Computed values

clean Mo(110) + 4.8 Br/nm², recoil ejection of MoBr from the surface, kick along the outward normal to the group MoBr as a whole with ligands that it shared with its neighbours, which has 10 Mo-Mo and 2 Br-Mo bonds to the surface and whose Mo lies 2.13 Å below the highest atom, 0.84 nm² cell at 0 K by r2SCAN => mean length of its Mo-Mo bonds to the surface (before the kick) 2.87 Å, mean length of its Br-Mo bonds to the surface (before the kick) 2.71 Å, Mo-Br bond length within the group (before the kick) 2.72 Å, total Bader charge of the group (before the kick) -0.42 e, Bader charge of the kicked Mo (before the kick) 0.11 e, mean Bader charge of the Mo bonded to it (before the kick) 0.10 e